DFT results

r2SCAN run on HfSi2 [Cmcm, no. 63], freestanding 1.89-nm-thick (110)-oriented thin film, 32 atomic planes, both surfaces truncated at the Si plane 0.38 Å above the next Si plane finished: geometry-optimised interlayer separation (layers 1 and 2 from the top) = 0.297 Å, geometry-optimised interlayer separation (layers 2 and 3 from the top) = 0.950 Å, geometry-optimised interlayer separation (layers 3 and 4 from the top) = 0.383 Å